Computed values

RPBE//r2SCAN+rVV10 predicts that the reaction N-H* + Mn(EtCp)2 → N-Mn(EtCp)* + EtCpH (first ligand exchange) on β-Si₃N₄(0001), surface coverage 6.0 NH₂ nm⁻² and 6.0 NH nm⁻² (lateral cell area of 1.50 nm²) (remark: r2SCAN+rVV10 missed its lab check on barriers; a higher saddle may lie on the way; a spin crossing wasn't calculated; the gas's spin state is unsure) has an E_TS − E(separated reactants) of 1.88 eV. r2SCAN on r2SCAN+rVV10 geometries predicts that the reaction Si-N + H2 → Si-H + H-N of one molecule with one Si-N bond in amorphous Si4O5N2 (at one 1.73 Å bond picked as typical, with the attacked Si bonded to 2 O and 2 N, and the leaving N to 3 Si at angles of 131° and 131° to the bond) (remark: barely checked against measurements; a learned potential made the glass; probably about 0.2 eV too low, to judge by coupled cluster on molecules; the attacked bond doesn't fully break; a higher saddle may lie on the way) has a ΔE‡ (relative to the separated gas molecule and glass) of 2.67 eV and an activation energy E_a from the lowest-energy pre-reaction state at the bond of 2.70 eV. r2SCAN+rVV10 gives the reaction Ge-Se + HF → Ge-F + H-Se of one molecule with one Ge-Se bond in vitreous GeSe (for a representative 2.4 Å Ge–Se bond, attacked Ge coordinated by 2 Se and 2 Ge, leaving Se by 2 Ge, Ge–Se–Ge angle 96°) (remark: barely checked against measurements; a learned potential made the glass; probably about 0.2 eV too low, to judge by coupled cluster on molecules; the attacked bond doesn't fully break) a ΔE‡ (relative to the separated gas molecule and glass) of 1.04 eV and an activation energy E_a from the lowest-energy pre-reaction state at the bond of 1.42 eV. rev-vdW-DF2//r2SCAN+rVV10 predicts that the ligand transfer F* + CH3COCl → Cl* + CH3COF, which hands Cl to a top Zn atom (originally bonded to 4 F and 1 O) on fluorinated wurtzite ZnO(10-10), with 11.9 F per nm² (1.34 nm² cell) (remark: r2SCAN+rVV10 missed its lab check on barriers; a higher saddle may lie on the way; the barrier may be largely the molecule's release from another site; the surface is metastable, as it has a lower form) has an E_TS − E_separated reactants of -0.21 eV and a reverse reaction barrier with the products still adsorbed of 0.66 eV. r2SCAN+rVV10 predicts that the reaction Si-O + HCl → Si-Cl + H-O of one molecule with one Si-O bond in low-density a-SiO₂ (for one 1.62 Å Si–O bond chosen for its low-energy transition state, attacked Si coordinated by 4 O, leaving O by 2 Si, Si–O–Si angle 129°) (remark: barely checked against measurements; the glass is a bond-switching model; probably about 0.2 eV too low, to judge by coupled cluster on molecules; the attacked bond doesn't fully break) has a ΔE‡ (relative to the separated gas molecule and glass) of 0.61 eV and an activation energy E_a from the lowest-energy pre-reaction state at the bond of 0.95 eV. r2SCAN on r2SCAN+rVV10 geometries gives the reaction Hf-O + H2 → Hf-H + H-O of one molecule with one Hf-O bond in vitreous HfAl₂O₅ (minimum from a search over such bonds) (remark: barely checked against measurements; a learned potential made the glass; probably about 0.2 eV too low, to judge by coupled cluster on molecules; the search is unsure in glasses with a metal; the attacked bond doesn't fully break) a ΔE‡ (relative to the separated gas molecule and glass) of 1.43 eV. PBE0-D3(BJ) on r2SCAN+rVV10 geometries gives the reaction Si-O + H2S → Si-SH + H-O of one molecule with one Si-O bond in amorphous SiO₂ network averaging 1/6 OH group per Si atom (model stoichiometry Si₃₆O₇₅H₆) (for one 1.63 Å Si–O bond chosen for its low-energy transition state, attacked Si coordinated by 4 O, leaving O by 2 Si, Si–O–Si angle 136°) (remark: barely checked against measurements; the glass is a bond-switching model; probably about 0.2 eV too low, to judge by coupled cluster on molecules) a ΔE‡ (relative to the separated gas molecule and glass) of 0.95 eV and an activation energy E_a from the lowest-energy pre-reaction state at the bond of 1.38 eV. r2SCAN+rVV10 gives the reaction Nb-O + H2S → Nb-SH + H-O of one molecule with one Nb-O bond in vitreous Nb₂O₅ (for one 2.01 Å Nb–O bond chosen for its low-energy transition state, attacked Nb coordinated by 5 O, leaving O by 2 Nb, Nb–O–Nb angle 151°) (remark: barely checked against measurements; a learned potential made the glass; other bonds change too; probably about 0.2 eV too low, to judge by coupled cluster on molecules; the search is unsure in glasses with a metal; the attacked bond doesn't fully break) a ΔE‡ (relative to the separated gas molecule and glass) of 0.09 eV and an activation energy E_a from the lowest-energy pre-reaction state at the bond of 0.40 eV. PBE0-D3(BJ) on r2SCAN+rVV10 geometries predicts that the reaction Zr-O + NH3 → Zr-NH2 + H-O of one molecule with one Zr-O bond in vitreous Zr₂Al₂O₇ (average of 3 typical bonds) (remark: barely checked against measurements; a learned potential made the glass; probably about 0.2 eV too low, to judge by coupled cluster on molecules; the search is unsure in glasses with a metal; at some sites the attacked bond doesn't fully break; at some sites it includes a lasting rearrangement of the glass) has a ΔE‡ (relative to the separated gas molecule and glass) of 3.37 eV. r2SCAN+rVV10 predicts that the reaction Te-O + H2O → Te-OH + H-O of one molecule with one Te-O bond in vitreous TeO₂ (for one representative 2.02 Å Te–O bond, attacked Te coordinated by 4 O, leaving O by 2 Te, Te–O–Te angle 119°) (remark: barely checked against measurements; a learned potential made the glass; probably about 0.2 eV too low, to judge by coupled cluster on molecules; the attacked bond doesn't fully break) has a ΔE‡ (relative to the separated gas molecule and glass) of 0.87 eV and an activation energy E_a from the lowest-energy pre-reaction state at the bond of 0.83 eV. RPBE//r2SCAN+rVV10 predicts that the etch step Cl(g) → Cl (on its neighbour Si), with none of the surface's bonds parted (the first reaction of Cl• near the Si-Si back bond of (*Si)2(*SiCl)SiCl; doped with As; As in place of a subsurface Si, two bonds from the site) on Si(100)-(2×1):Cl with one Cl on each dimer atom (A = 1.18 nm² per surface cell) (remark: r2SCAN+rVV10 missed its lab check on barriers; a lower path may exist; another bond may react more easily; semilocal DFT tends to lower or remove radicals' barriers; the etchant has already bound at the start; the saddle may be that of another motion; without the halogen atom's spin-orbit coupling) has an E_TS − E_separated reactants of -1.96 eV. PBE0-D3(BJ) on r2SCAN+rVV10 geometries gives the reaction Si-O + HCl → Si-Cl + H-O of one molecule with one Si-O bond in amorphous Si₄₀O₄₀N₁₈C₁₀H₁₄ cell representing SiOCN with 11 at.% H (scission of a representative 1.62 Å bond, with 3 O and 1 N around the attacked silicon and 2 Si subtending 120° at the leaving oxygen) (remark: barely checked against measurements; the glass is a bond-switching model; probably about 0.2 eV too low, to judge by coupled cluster on molecules; the attacked bond doesn't fully break; a higher saddle may lie on the way) a ΔE‡ (relative to the separated gas molecule and glass) of 1.80 eV and an activation energy E_a from the lowest-energy pre-reaction state at the bond of 2.02 eV. rev-vdW-DF2 on r2SCAN+rVV10 geometries gives the reaction Si-N + HCl → Si-Cl + H-N of one molecule with one Si-N bond in a-SiCN:H with 21 at.% H (modeled as Si₄₆N₃₂C₂₆H₂₈) (minimum from a search over such bonds) (remark: barely checked against measurements; the glass is a bond-switching model; this glass's gap and easiest reactions may be those of defects; probably about 0.2 eV too low, to judge by coupled cluster on molecules; the molecule may have easier ways to react; the attacked bond doesn't fully break) a ΔE‡ (relative to the separated gas molecule and glass) of -0.39 eV. rev-vdW-DF2 on r2SCAN+rVV10 geometries predicts that the reaction Si-O + CH3OH → Si-OCH3 + H-O of one molecule with one Si-O bond in phosphosilicate glass with one P to eight Si (modelled as Si32P4O74) (at one 1.61 Å bond picked as typical, with the attacked Si bonded to 4 O, and the leaving O to 2 Si at an angle of 162° to the bond) (remark: barely checked against measurements; the glass is a bond-switching model; probably about 0.2 eV too low, to judge by coupled cluster on molecules) has a ΔE‡ (relative to the separated gas molecule and glass) of 1.43 eV and an activation energy E_a from the lowest-energy pre-reaction state at the bond of 1.85 eV. r2SCAN+rVV10 predicts that the reaction Si-Si + HCl → Si-Cl + H-Si of one molecule with one Si-Si bond in a-Si:H (10% H, H₁₂Si₁₀₈ cell) (average of 2 typical bonds) (remark: barely checked against measurements; a learned potential made the glass; some cells of the glass have a lower form; probably about 0.2 eV too low, to judge by coupled cluster on molecules; many such bonds gave no path; the molecule may have easier ways to react; at some sites the attacked bond doesn't fully break) has a ΔE‡ (relative to the separated gas molecule and glass) of 0.80 eV. r2SCAN+rVV10 gives the reaction Si-O + HCl → Si-Cl + H-O of one molecule with one Si-O bond in vitreous HfSiO₄ (for one representative 1.62 Å Si–O bond, attacked Si coordinated by 4 O, leaving O by 2 Si, Si–O–Si angle 138°) (remark: barely checked against measurements; a learned potential made the glass; other bonds change too; probably about 0.2 eV too low, to judge by coupled cluster on molecules; the search is unsure in glasses with a metal; the attacked bond doesn't fully break) a ΔE‡ (relative to the separated gas molecule and glass) of 1.72 eV.